Calculated properties

PBEsol predicts that the (10-10) surface of Cd6S2Se3Te (P31m) (19.3 Å film) has an E_vac − E_CBM of 4.53 eV.